1. magnesium mercury zinc selenide (MgHgZn2Se4) in I-42m, tetragonal, selenium monovacancy (V_Se), defect formation energy minimized over growth conditions: r2SCAN+rVV10 with HSE06 band edges formation energy with the Fermi level at midgap 1.85 eV
2. α-alumina in R-3c, rhombohedral, carbon–silicon defect pair (C_Al–Si_Al): PBE0 binding energy (energy cost of separating the pair) for (C_Al-Si_Al)^••• formed from C_Al^•• + Si_Al^• -0.13 eV, binding energy (energy cost of separating the pair) for (C_Al-Si_Al)^•• formed from C_Al^• + Si_Al^• 0.39 eV, binding energy (energy cost of separating the pair) for (C_Al-Si_Al)^• formed from C_Al^× + Si_Al^• 0.76 eV, binding energy (energy cost of separating the pair) for (C_Al-Si_Al)^× formed from C_Al′ + Si_Al^• 1.06 eV